Computed values

1. Ti4V3 (R-3m), (11-20) surface: r2SCAN workfunction 4.29 eV
2. RhPd$_2$Be$_3$ (P4/mmm), (103) surface: r2SCAN workfunction 4.80 eV
3. TaNbSe (P4/nmm), (001) surface: r2SCAN+rVV10 workfunction 3.97 eV
4. trichromium silicide (Pm$\bar{3}$n), (100) surface: r2SCAN workfunction 4.12 eV; vs measured: Cr3Si (phase not stated): work function = 3.23 eV (1400 K, thermionic emission)
5. Ca$_2$Co$_2$GeN (Immm), (001) surface: r2SCAN workfunction 2.53 eV
6. Sc$_4$FeAl$_3$ (P4/mmm), (103) surface: r2SCAN workfunction 3.75 eV
7. A15 Mo$_3$Os (Pm$\bar{3}$n), (111) surface: r2SCAN workfunction 4.23 eV
8. LuCu4Al8 (I4/mmm), (310) surface: r2SCAN workfunction 4.28 eV
9. Zr2N (P42/mnm), (101) surface: r2SCAN workfunction 3.04 eV
10. TiFe$_2$B$_4$ (Immm), (001) surface: r2SCAN workfunction 4.06 eV
11. Ca$_6$Al$_2$O (C2/m), (31$\bar{1}$) surface: r2SCAN workfunction 2.36 eV
12. Fe2CuGe2 (Pmma), (011) surface: r2SCAN workfunction 4.80 eV
13. SrCu$_3$Si$_2$ (C2/m), (101) surface: r2SCAN workfunction 3.83 eV
14. Mn$_3$Co$_4$Sn (I4/mmm), (112) surface: r2SCAN workfunction 4.04 eV
15. ScHf5N5 (C2/m), (101) surface: r2SCAN workfunction 2.59 eV
16. Mn$_5$Ga$_3$ (P6$_3$/mcm), (10$\bar{1}$0) surface: r2SCAN workfunction 4.25 eV